Within TM, triclinic ordered CaSi0.5Ge1.5O5 in P-1, triclinic (remark: doubtful: it includes the strain energy of another functional's geometry) is found to have an energy of mixing from CaGe2O5 and CaSi2O5 in the C2/c structure of 21.81 meV/atom.